DFT results

According to PET-MAD-S 1.6 (machine-learned potential), Nb6Mo5Al (Immm) (remark: without LO-TO splitting) has a highest zone-center phonon frequency of 304 cm-1.
At the PET-OMat-S (machine-learned potential) level, TaW2Mo (P4mm) (remark: without LO-TO splitting) shows a highest zone-center phonon frequency of 241 cm-1.
At the Stillinger-Weber (force field) level, ordered Hg0.6Zn0.4Te (R3m) (remark: without LO-TO splitting) shows a highest zone-center phonon frequency of 265 cm-1.
At the PET-MAD-S 1.6+D3(BJ) (machine-learned potential) level, ordered Hg0.25Zn0.75S0.75Se0.25 (R3m) (remark: without LO-TO splitting) shows a highest zone-center phonon frequency of 339 cm-1.
According to EAM (force field), AgCu6 (R-3) (remark: without LO-TO splitting) has a highest zone-center phonon frequency of 228 cm-1.
According to PET-OMat-S (machine-learned potential), Mg8PdAu2 (Immm) (remark: without LO-TO splitting) has a highest zone-center phonon frequency of 294 cm-1.
According to PBEsol, SrPd2ZnAl (I-4m2) (remark: without LO-TO splitting) has a highest zone-center phonon frequency of 266 cm-1.
According to EAM (force field), AgCuAl3 (I4mm) (remark: without LO-TO splitting) has a highest zone-center phonon frequency of 273 cm-1.
At the PBEsol level, MgMnBi2S4Cl2 (C2/m) (remark: not the ground state; without LO-TO splitting) shows a highest zone-center phonon frequency of 330 cm-1.
According to PET-MAD-S 1.6 (machine-learned potential), SrCoO6At (P312) (remark: without LO-TO splitting) has a highest zone-center phonon frequency of 622 cm-1.
According to PET-OMat-S (machine-learned potential), CoNiCu (P4/nmm) (remark: without LO-TO splitting) has a highest zone-center phonon frequency of 265 cm-1.
At the SevenNet-0+D3(BJ) (machine-learned potential) level, TaVMo2O11 (R3m) (remark: without LO-TO splitting) shows a highest zone-center phonon frequency of 979 cm-1.
According to PBEsol, Hf4PdCu (P4/mmm) (remark: without LO-TO splitting) has a highest zone-center phonon frequency of 166 cm-1.
At the PBEsol level, BiTeS (C2/m) (remark: without LO-TO splitting) shows a highest zone-center phonon frequency of 182 cm-1.
According to PBEsol, CuGaSn (R-3m) (remark: without LO-TO splitting) has a highest zone-center phonon frequency of 185 cm-1.
According to PET-MAD-S 1.6 (machine-learned potential), Ag2CdSiS4 (I-42m) (remark: without LO-TO splitting) has a highest zone-center phonon frequency of 494 cm-1.
According to PBEsol, CaCu2GeS4 (I-42m) (remark: without LO-TO splitting) has a highest zone-center phonon frequency of 387 cm-1.
At the PBEsol level, Y4PdZn2Al (R-3m) (remark: without LO-TO splitting) shows a highest zone-center phonon frequency of 251 cm-1.
At the PBEsol level, Zn2Sn2GeO8 (C2/m) (remark: without LO-TO splitting) shows a highest zone-center phonon frequency of 688 cm-1.
According to EAM (force field), Cu7Al3 (C2/m) (remark: without LO-TO splitting) has a highest zone-center phonon frequency of 334 cm-1.
At the PBEsol level, La6RhCo2 (P-31m) (remark: without LO-TO splitting) shows a highest zone-center phonon frequency of 152 cm-1.
According to PBEsol, BaYCuSe3 (P21/m) (remark: without LO-TO splitting) has a highest zone-center phonon frequency of 208 cm-1.
According to PET-OMat-S (machine-learned potential), Zr2Ni3Sn2 (R3m) (remark: without LO-TO splitting) has a highest zone-center phonon frequency of 206 cm-1.
At the PET-MAD-S 1.6 (machine-learned potential) level, Y4AgAl3 (P4/mmm) (remark: without LO-TO splitting) shows a highest zone-center phonon frequency of 240 cm-1.